First-principles data

Compound  Space group  Case  Method  Volume per atom [Å³/atom]
FeAl3  P42/mnm  -  BEEF-vdW  15.6
CsWBr6  R-3m  +1.5% biaxial strain in the (0001) plane  DFT-PBEsol  33.9
Ag2HgSnS4  I-42m, tetragonal  -  MACE-MPA-0 (machine-learned potential)  25.5
InAl5N6  P31m  -  DFT-r2SCAN  11.1
ordered Al0.75Ga0.25  Pm-3m, cubic  -  optPBE-vdW  17.2
TiTa2Nb3  P4/mmm, tetragonal  +1.5% axial strain in the [110] direction  DFT-r2SCAN  17.9
Cd4Hg2S3TeSe2  Cm  -  SevenNet-0 (machine-learned potential)  29.3
HfNb2RuN4  P3m1, trigonal  -  DFT-HSE06  10.8